## diffusion of the substitutional Pd–V_Ni complex along the [1-10]-axis Σ3 (111) symmetric tilt grain boundary of NiAl (CsCl type)
PBEsol results
remark: not checked against measurements
point-defect segregation energy from bulk NiAl (negative if exothermic): -0.41 eV